{"formula": "reaction Rh(CH2CHCHCH2)(Cp)* → Rh(CH2CHCHCH)(Cp)* + H* on Rh(111) precovered with 12.7 H per nm²", "case": "supercell area of 1.57 nm²", "xc": "rev-vdW-DF2", "TS C···H distance (bond cleavage) [Å]": 1.55, "rigid-slab imaginary frequency at the first-order saddle point, given as a positive number [cm-1]": 931, "net QTAIM charge on the adsorbate in the transition state [e]": 0.01, "ΔZPE‡ (forward) [eV]": -0.17}
{"formula": "dissociation of adsorbed CH₃CH₂OH into CH₃CHOH* and H* on Ir(111) bearing 1.9 hexafluoroacetylacetonate per nm²", "case": "1.61 nm² cell, hfac: hexafluoroacetylacetonate", "xc": "rev-vdW-DF2", "remark": "the barrier may be too high, as the path starts above the reactants' lowest state", "TS C···H distance (bond cleavage) [Å]": 1.52, "rigid-slab imaginary frequency at the first-order saddle point, given as a positive number [cm-1]": 739, "net QTAIM charge on the adsorbate in the transition state [e]": 0.21, "ΔZPE‡ (forward) [eV]": -0.16}